First-principles data

We ran LAK on r2SCAN geometries on an O atom (bonded to 1 In, 1 Ga and 1 Zn; 1.77 Å from the defect) at interstitial H (charge +1; as a hydroxyl; nearest metals Ga at 2.5 Å, In at 2.7 Å, Zn at 2.8 Å, Ga at 3.1 Å and In at 3.1 Å) in amorphous In-Ga-Zn-O (In:Ga:Zn = 3:2:1) (remark: such values missed their lab check; a learned potential made the glass; includes a lasting rearrangement of the glass) and found that its electric quadrupole coupling constant C_Q of the O-17 nucleus is 3.60 MHz.
When the dissociation of adsorbed CH3CH(CH3)NCHCHNC(CH2)CH3 into adsorbed CH3CH(CH3)NCH and CH3C(CH2)NCH on Ni/Si-terminated NiSi(010) (lattice parameters b < a < c) is calculated with optB88-vdW//rev-vdW-DF2 (remark: the same calculation in rev-vdW-DF2 missed its lab check; the saddle has no imaginary mode on a rigid slab), the reaction barrier measured from the adsorbed reactant is 1.39 eV and the TS energy vs. gas-phase reactant is -2.76 eV.
We ran ωB97X-D3(BJ) on the gas-phase proton-transfer reaction Mo(CH2CHCH2)4 + CH3OH → Mo(CH2CHCH2)3(CH3O) + CH3CHCH2 and found that its d(Mo–O) of the new bond in the first product is 1.95 Å, its Mayer bond order of the first product's new molybdenum–oxygen bond is 0.88, its Hirshfeld charge of Mo in the first product is 0.58 e, its length of the newly formed H–C bond in the second product is 1.10 Å and its Mayer bond order of the second product's new hydrogen–carbon bond is 0.96.
When a Ga atom (bonded to 4 O; 3.16 Å from the defect) at interstitial H (charge -1; as H on metal; nearest metals In at 1.8 Å, In at 2.0 Å, Ga at 2.7 Å, Ga at 2.9 Å and Ga at 3.0 Å) in amorphous In-Ga oxide (In:Ga = 1:2) is calculated with LAK on r2SCAN geometries (remark: such values missed their lab check; a learned potential made the glass; usually not the lowest form at this charge), the ⁷¹Ga QCC (C_Q) is 13.8 MHz.